Computed values

(010)-oriented 180° domain boundary in polar orthorhombic HfO₂, space group Pca2_1, tetragonal pattern unchanged across the wall, polar layers lined up, nonpolar axes a and b strained by -3% and 0%, respectively
functional: LDA on r²SCAN+rVV10 geometries
remark: not checked against measurements
wall energy: 402.3 mJ/m²
barrier for the whole wall to move one step (with oxygen staying in its cation tetrahedron): 69.1 mJ/m²

methyl-terminated amorphous SiO₂ with residual OH (2.8 Si-CH₃ and 1.4 OH per nm²), a model of SiOCH, inhibitor layer of butanoic acid (bound by nPrCOOH + OH* → C4H7O2* + H2O), surface cell area 1.45 nm²
functional: rev-vdW-DF2//r²SCAN+rVV10
remark: r2SCAN+rVV10 missed its lab check on layers' densities and losses; another form might fill its gaps; one patch of a glass that a learned potential made; the slab may have a lower form
reaction energy per added molecule (from 0 to 0.7 per nm²): -0.10 eV
reaction energy per added molecule (from 0.7 to 1.4 per nm²): 0.79 eV